Simulation summary

| Crystal | Symmetry | Case | Theory | Remark | ¹⁷⁷Hf HFC principal value Aii (lowest in magnitude) [MHz] | Principal component of A(¹⁷⁷Hf) with the second-largest magnitude [MHz] | Largest-magnitude principal value of the ¹⁷⁷Hf hyperfine tensor [MHz] |
|---|---|---|---|---|---|---|---|
| polar orthorhombic hafnium(IV) oxide | Pca2_1 | N substitutional on O complexed with a H interstitial defect, charge +1, spin 1/2, on the O site with 3 Hf at a mean 2.10 Å, about C1 symmetry, nucleus: Hf with 6 O at 2.05 to 2.20 Å, 1 N at 2.13 Å and 1 H at 2.56 Å, 2.13 Å from the atom with the most spin | hybrid DFT (HSE06) | this charge is never the stable one; the electron may be partly the host's own; the isotropic part lacks core polarization | -14.5 | -18.2 | -19.9 |
| ordered Hf0.5Zr0.5O2 | Pc | Sr substitutional on Hf complexed with a H interstitial defect, polar orthorhombic phase, Hf and Zr in alternate (001) planes, charge 0, spin 1/2, about C1 symmetry, nucleus: Hf with 7 O at 2.03 to 2.25 Å, 2.09 Å from the atom with the most spin | hybrid DFT (HSE06) | this charge is never the stable one; the isotropic part lacks core polarization | -24.1 | -25.6 | -27.4 |